Crystal & Symmetry & Case & Method & Local p-channel spin population (PAW-sphere projection) [electrons] \\
\hline
α-Al2O3 & R-3c & C on Al's site next to Mg on Al's site, charge +1, spin 1/2, about C1 symmetry, nucleus: O with 2 Al at 1.82 to 1.91 Å and 1 Mg at 1.96 Å, with the most spin & DFT-HSE06 & 0.659 \\